compound; space group; case; theory; result
trigonal ordered SnS0.5Se1.5; No. 156; -0.75% isotropic strain within the (0001) plane; PBE+D3(BJ); "energy relative to the unstrained cell 1.131 meV/atom; mean in-plane stress, positive in tension -0.954 GPa"
triclinic Sn4Ge4Te9S3; No. 1; -3% [100] uniaxial strain; rVV10; "energy relative to the unstrained cell 3.601 meV/atom; uniaxial stress, positive in tension -1.197 GPa"